Hf2MoCu in Fm-3m; r²SCAN; calculated energy band gap: 0.00 eV
rhombohedral ordered VNbMo$_{0.5}$W$_{0.5}$P$_3$ in R3; optB86b-vdW; calculated energy band gap: 0.00 eV
rhombohedral Ga$_2$AsBi in R3m; HSE06; calculated energy band gap: 0.00 eV
orthorhombic ordered Sn$_{0.25}$Si$_{0.75}$ in Pmma; LDA; calculated energy band gap: 0.00 eV
cubic RhSn$_2$ in Fm-3m, +2% biaxial strain in the (001) plane; HISS; calculated energy band gap: 0.00 eV; vs expt.: unstrained RhSn2 (C16, I4/mcm): band gap 0 eV (a metal, no gap)
tetragonal ordered Cs$_{0.5}$Rb$_{0.5}$CdAs in P4mm; HSE06; calculated energy band gap: 0.86 eV
GeTeI in P-1; HSE12s; calculated energy band gap: 0.62 eV
cubic YZn$_3$ in Pm-3m; HSE06; calculated energy band gap: 0.00 eV